tetragonal MnW8 [I4/mmm]; r2SCAN meta-GGA; mean Bader effective charge Q_B of W -0.03 e; mean Bader effective charge Q_B of Mn 0.25 e
hexagonal SnIn3Mg3 [P6_3/m]; r2SCAN meta-GGA; number of electrons in occupied 5p states per Sn atom 2.6; occupied Sn 5p band centre relative to E_F -3.28 eV
monoclinic IrCo3Fe [C2/m]; r2SCAN meta-GGA; site-projected magnetic moment of Fe 3.02 μB; site-projected magnetic moment of Ir 0.82 μB
monoclinic U2CoS5 [C2/c]; r2SCAN meta-GGA; electronic density of states at the Fermi level N(E_F) 0.17 per eV per atom
hexagonal Sn2Zn3Au2 [P6_3/mmc]; r2SCAN meta-GGA; Au-5d N(E_F) per eV per Au atom 0.11; Zn-3d N(E_F) per eV per Zn atom 0.006; Sn-5s N(E_F) per eV per Sn atom 0.14; Sn-5p N(E_F) per eV per Sn atom 0.50
monoclinic NiCdGe2O6 [C2/c]; r²SCAN+U; effective electron mass at 2° to the ab-plane normal 0.29 mₑ; electron mass 2° off the a-axis 0.32 mₑ; electron mass parallel to the b-axis 0.33 mₑ
orthorhombic AgNaK2Se2 [Ibam]; r²SCAN+rVV10; K-site V_zz 1.03 ×10²¹ V/m²; EFG asymmetry (K) 0.39; abs(C_Q) for K 1.50 MHz; highest zero-field quadrupole resonance frequency of the K nuclei 0.769 MHz; Na-site V_zz -0.28 ×10²¹ V/m²; EFG asymmetry (Na) 0.55
HfSnS3 [P21/m]; r²SCAN+rVV10; Hf-site V_zz 8.17 ×10²¹ V/m²; EFG asymmetry (Hf) 0.07; abs(C_Q) for Hf 666 MHz; highest zero-field quadrupole resonance frequency of the Hf nuclei 143 MHz; Sn-site V_zz 13.4 ×10²¹ V/m²; EFG asymmetry (Sn) 0.82
orthorhombic BiAu2K4As [Amm2]; r²SCAN+rVV10; distance to the convex hull 8 meV per atom; cohesive energy (E_coh) 2.65 eV atom⁻¹; crystallographic density D_x 5.48 g/cm^3; formation enthalpy with spin-orbit coupling -0.524 eV atom⁻¹
tetragonal Ga5PtRh4 [P4/mmm]; r2SCAN meta-GGA; bulk modulus 205 GPa
rhombohedral Cu3PtPd3 [R-3]; r2SCAN meta-GGA; average imaginary part of the interband relative permittivity (800–2500 nm) 54
LaMg3Rh [P21/m]; r2SCAN meta-GGA; La-5d N(E_F) per eV per La atom 0.73; La-4f N(E_F) per eV per La atom 0.082; Rh-4d N(E_F) per eV per Rh atom 0.28